DFT results

Compound & Symmetry & Case & Method & Remark & Result \\
\hline
Mg$_{2}$Sn$_{2}$SiO$_{8}$ & C2/m & - & PBEsol & - & reciprocal of the direction-averaged inverse hole effective mass 2.190 m_e \\
In3GaP4 & Amm2 & - & GLLB-SC & - & reciprocal of the direction-averaged inverse hole effective mass 0.210 m_e \\
ordered GaTe$_{0.25}$S$_{0.75}$ & Pm & +3.38% shear strain between [100] and [010] & rev-vdW-DF2 & - & reciprocal of the direction-averaged inverse hole effective mass 0.338 m_e; ΔE vs. the undeformed cell 2.829 meV per atom; shear component of the stress tensor 1.107 GPa \\
Y$_{4}$Ag$_{4}$Se$_{3}$STe$_{4}$ & Pm & +3.6% shear strain between [001] and [010] & r2SCAN+D3(BJ)-ATM & - & reciprocal of the direction-averaged inverse hole effective mass 0.650 m_e; ΔE vs. the undeformed cell 2.291 meV per atom; shear component of the stress tensor 0.747 GPa \\
PbCd3SeTe3 & Pmm2 & +0.5% biaxial strain in the (001) plane & r2SCAN & doubtful & reciprocal of the direction-averaged inverse hole effective mass 0.871 m_e \\
Ba4GeBr10 & I4/m & - & GAM & doubtful & reciprocal of the direction-averaged inverse hole effective mass 1.105 m_e \\
fcc xenon & Fm$\bar{3}$m & - & LDA & - & reciprocal of the direction-averaged inverse hole effective mass 1.421 m_e \\
C12H6Se6 & C2/c & - & r2SCAN+D3(BJ)-ATM+SOC & doubtful & reciprocal of the direction-averaged inverse hole effective mass 3.938 m_e \\